Calculated properties

Ni4Co2FeMn (Pmm2, #25) (+2.25% biaxial strain in the (001) plane, other dimensions held) was studied in DFT (PBEsol), where its calculated band gap equals 0.00 eV.